Simulation summary

At the r2SCAN+rVV10 level, sodium calcium cerium selenide (Na2Ca3CeSe6) (C2/m) shows a zz component of the Na electric-field-gradient tensor in its principal axis system of 0.074 ×10²¹ V/m², an EFG asymmetry (Na) of 0.11, an abs(CQ) for Na of 0.187 MHz, a highest-frequency Na NQR line of 0.094 MHz, a zz component of the Ce electric-field-gradient tensor in its principal axis system of -2.79 ×10²¹ V/m² and an EFG asymmetry (Ce) of 0.68.

According to r2SCAN meta-GGA, Hf2SeS2 (Immm) has a zz component of the Hf electric-field-gradient tensor in its principal axis system of -5.51 ×10²¹ V/m², an EFG asymmetry (Hf) of 0.27, an abs(CQ) for Hf of 449 MHz, a highest-frequency Hf NQR line of 95.5 MHz, a zz component of the Se electric-field-gradient tensor in its principal axis system of -13.4 ×10²¹ V/m² and an EFG asymmetry (Se) of 0.19.